Calculated properties

* Zr2PtRuSi2 in Pmn21: PET-OMAD-S (machine-learned potential) (remark: without LO-TO splitting) highest Γ-point phonon frequency 386 1/cm
* MoNbSe3Te in P3m1, no. 156: rVV10 lowest zone-center optical phonon frequency (negative if imaginary) 21.35 1/cm
* TaSi in I41md: HISS calculated bandgap 0.00 eV
* SnPb2S3 in Immm, no. 71: HSE calculated bandgap 0.38 eV
* CoTiNi2N in P4/mmm: MACE-MPA-0 (machine-learned potential) VRH shear modulus G 65.94 GPa, polycrystalline Young's modulus (Hill) 176.0 GPa, C11 323.8 GPa, C12 85.31 GPa, C13 130.9 GPa, C33 252.4 GPa
* La2SbSe in C2/m: GGA-PBEsol average volume per atom 30.4 Å³/atom
* AlYSi in P4/nmm, no. 129: r²SCAN electrical resistivity at 300 K 41.6 μΩ·cm
* Ru4WTa in Cmmm, no. 65: LDA average DOS within approximately ±0.2 eV of the Fermi level 1.138 states/eV per atom
* SnAuNaSe2 in P2/c, no. 13: AM05 hole effective mass (harmonic mean over directions) 0.445 m_e
* ordered Hf0.5Zr0.5Pb2 in P-1, no. 2: HSE average volume per atom 25.0 Å³/atom
* Al2FeMnYC in Pmmm, no. 47: PBEsol+DMFT largest local d moment surviving at long times in the paramagnet 0.595 Bohr magnetons, highest instantaneous on-site magnetic moment of the d electrons 1.958 Bohr magnetons, quasi-particle mass in units of the bare band mass 1.575
* CsLiTe in Pnma: LDA average volume per atom 36.0 Å³/atom